DFT results

formula  space group  system  theory  density of states within about 0.4 eV of the Fermi energy [states/eV per atom]
La3Rh2CuIn3  No. 157  La_{In} (q = 0), supercell size: 27 atoms  N12  0.670
InGa4P2N2Sb  No. 44  -  DFT (LDA)  0.175
CoNiSi  Pnma  -  TM  0.795
Mo3IrPtAl3  No. 146  -  hybrid DFT (HSE06)  0.606